Simulation summary

Compound  Space group  Case  Theory  Remark  Result
Si3CGe2  I-4m2  neutral Si monovacancy (VSi) (next to 2 Ge and 2 Si), 30-atom cell  GFN1-xTB (tight binding)  -  electronic density of states near the Fermi level (within about 0.4 eV) 0.184 states/eV per atom
Sn5Ge11  Pmm2  Sb atom occupying a Sn lattice site (SbSn) (site 1 of 3), 1 in 10  GGA-PBE  -  electronic density of states near the Fermi level (within about 0.4 eV) 0.113 states/eV per atom
TiTaC2  R-3m  V substituting for Ti, 1 in 7  GGA-PBEsol  -  electronic density of states near the Fermi level (within about 0.4 eV) 0.319 states/eV per atom
WGe  P2_13  P atom occupying a Ge lattice site (PGe), 6.25% P  r²SCAN  -  electronic density of states near the Fermi level (within about 0.4 eV) 0.558 states/eV per atom
silver subfluoride (Ag2F)  P-3m1  neutral Ag vacancy, 27-atom cell  PBEsol+D3(BJ)  -  electronic density of states near the Fermi level (within about 0.4 eV) 0.117 states/eV per atom
NiAl2O4 spinel  -  -  GGA-PBEsol  doubtful  electronic density of states near the Fermi level (within about 0.4 eV) 0.415 states/eV per atom; spin polarization P close to the Fermi level -99.90 %
Ga3PSb2  P3m1  neutral Ga antisite on the Sb site (GaSb) (site 2 of 2), 24-atom cell  GGA-PBEsol  doubtful  electronic density of states near the Fermi level (within about 0.4 eV) 0.182 states/eV per atom
ZrTi3Si8  Amm2  neutral Si monovacancy (VSi) (next to 6 Si, 4 Ti and 2 Zr), 36-atom cell  GGA-PBEsol  -  electronic density of states near the Fermi level (within about 0.4 eV) 0.307 states/eV per atom
BaAl4  I4/mmm  Ga substituting for Al (5-fold site), under +1.5% of biaxial strain in the (001) plane, 1 in 20  rev-vdW-DF2  -  electronic density of states near the Fermi level (within about 0.4 eV) 0.271 states/eV per atom
TaSiC2  P3m1  Ga atom occupying a Si lattice site (GaSi) (site 1 of 2), 1 in 8  r²SCAN  -  electronic density of states near the Fermi level (within about 0.4 eV) 0.178 states/eV per atom
PdPtTe2  P-3m1  neutral N at an interstitial site (N(i)), 36-atom cell  GGA-PBE  -  electronic density of states near the Fermi level (within about 0.4 eV) 0.515 states/eV per atom
L12 TaIr3  Pm-3m  -  DFT-LDA  -  electronic density of states near the Fermi level (within about 0.4 eV) 0.439 states/eV per atom
TaNbN2  P-6m2  -  GGA-PBEsol  -  electronic density of states near the Fermi level (within about 0.4 eV) 0.098 states/eV per atom; modulus of rigidity (Hill average) 242.2 GPa; Young's modulus E in the Hill approximation 590.5 GPa; single-crystal elastic constant C11 637.6 GPa; single-crystal elastic constant C12 219.8 GPa; single-crystal elastic constant C13 153.4 GPa
TiSi  Cmmm  -  r²SCAN  -  electronic density of states near the Fermi level (within about 0.4 eV) 0.555 states/eV per atom
TaWS3Te  P3m1  neutral W monovacancy (VW), 24-atom cell  optB88-vdW  -  electronic density of states near the Fermi level (within about 0.4 eV) 0.524 states/eV per atom
Ti3IrSi4  Pmc21  -  GGA-PBE  -  electronic density of states near the Fermi level (within about 0.4 eV) 0.574 states/eV per atom
WCr2P3  P-6m2  neutral P antisite on the Cr site (PCr), 24-atom cell  r²SCAN  -  electronic density of states near the Fermi level (within about 0.4 eV) 0.463 states/eV per atom
Nb2Ti2CN3  I4/mmm  -  r²SCAN  -  electronic density of states near the Fermi level (within about 0.4 eV) 0.400 states/eV per atom; alloy formation enthalpy from the P4/mmm parent compounds NbTiN2 and NbTiC2 -14.01 meV/atom
C15 CaPt2  Fd-3m  neutral Pt monovacancy (VPt), 24-atom cell  GGA-PBE  -  electronic density of states near the Fermi level (within about 0.4 eV) 0.591 states/eV per atom
RuCu2Al6  P-3m1  neutral Cu vacancy, 36-atom cell  GGA-PBEsol  -  electronic density of states near the Fermi level (within about 0.4 eV) 0.362 states/eV per atom
Ba2TiRuO6  P4/mmm  H substituting for O (next to 1 Ru and 1 Ti), 8.33% H  AM05  -  electronic density of states near the Fermi level (within about 0.4 eV) 0.337 states/eV per atom; spin polarization P close to the Fermi level -0.22 %; net spin magnetic moment per cell 0.250 μB; largest single-site spin moment (m_max) 0.059 μB
Nb4CoSi  P4/mcc  -  r²SCAN  -  electronic density of states near the Fermi level (within about 0.4 eV) 0.837 states/eV per atom
Pt2Pd2GeSi3  Pm  Ga atom occupying a Si lattice site (GaSi) (site 2 of 3), 16.7% Ga  r²SCAN  -  electronic density of states near the Fermi level (within about 0.4 eV) 0.230 states/eV per atom
Ti2SiGe  C2/m  neutral Ti monovacancy (VTi), 28-atom cell  GGA-PBEsol  -  electronic density of states near the Fermi level (within about 0.4 eV) 0.669 states/eV per atom